DFT results

amorphous In-Ga-Zn oxide (In:Ga:Zn = 3:1:1), O atom (neighbours Ga at 1.86 Å (which has 5 O), Ga at 1.90 Å (4 O), In at 2.05 Å (5 O); 2.48 Å from the defect) at an O vacancy holding one H (charge +1; as H on metal; the missing O was bonded to 3 In and 1 Ga; nearest metals Ga at 1.7 Å, In at 2.3 Å, In at 2.6 Å, In at 2.7 Å and In at 3.3 Å) by LAK on r²SCAN geometries (remark: such values missed their lab check; a learned potential made the glass) => quadrupole coupling C_Q of ¹⁷O 5.03 MHz, field-gradient asymmetry η 0.22
H2S on the α-Al2O3(1-102) facet, hydroxylated with 4.1 terminal and 4.1 bridging OH per nm², adsorbed as the whole molecule, 0.82 per square nanometre by r²SCAN+rVV10 (remark: at best metastable, as a reacted form is lower in r2SCAN+rVV10) => deformation energy of the surface 0.54 eV, deformation energy of the adsorbate 0.09 eV, interaction energy of the deformed adsorbate and surface -1.62 eV, nonlocal dispersion term of the adsorption energy -0.21 eV, zero-point energy change on adsorption 0.08 eV, highest harmonic wavenumber of the adsorbate 2658 cm-1
gaseous TaCl4(NEt2), name: tetrachloro(diethylamido)tantalum by r²SCAN-D4//ωB97X-D3(BJ) (remark: not checked against measurements; the ion is at best metastable) => adiabatic ionization energy 8.10 eV
gas-phase reaction Co(hfac)3 → Co(hfac)2 + hfac, hfac: hexafluoroacetylacetonato by a collision-limit estimate on ωB97M-V//PBE0-D3(BJ) (remark: not checked against measurements; the functionals disagree widely) => log10 of an upper bound on the high-pressure rate constant in s⁻¹ (200 °C) 2.5, log10 of an upper bound on the high-pressure rate constant in s⁻¹ (300 °C) 6.2, log10 of an upper bound on the high-pressure rate constant in s⁻¹ (400 °C) 8.8
RuO2 adsorbed on Ru(0001) precovered with 9.8 O per nm², 1.02 nm² cell by optB88-vdW//rev-vdW-DF2 (remark: the same calculation in rev-vdW-DF2 missed its lab check on clean surfaces) => adsorption energy (negative if bound) -3.77 eV, change in adsorption energy from the clean surface (positive if weaker) 1.19 eV
orthorhombic PdSi (Pnma), off-center O_Pd by PBEsol (remark: not checked against measurements) => formation energy relative to that of O's most stable site (extreme Pd-rich limit, where a native defect costs no energy) 0.23 eV, formation energy relative to that of O's most stable site (extreme Si-rich limit, where a native defect costs no energy) 0.00 eV, formation energy relative to that of O's most stable site (chemical potentials midway between their two extremes) 0.00 eV
AsH3 on θ-TaN(0001) with a full NH layer in place of the next N layer, adsorbed as the whole molecule, 1.12 per square nanometre by r²SCAN+rVV10 (remark: not checked against measurements; an idealized termination) => adsorption energy (negative if bound) -0.23 eV
amorphous HfO2 on amorphous InGa3Zn2O8, model's only Zn atom bonded to three O in the amorphous InGa3Zn2O8 in a stack by PBEsol on HSE06 geometries (remark: atoms' shifts narrowly missed their lab check; one small model of the interface) => initial-state Zn 2p binding-energy shift (relative to the mean line inside the amorphous InGa3Zn2O8) 0.14 eV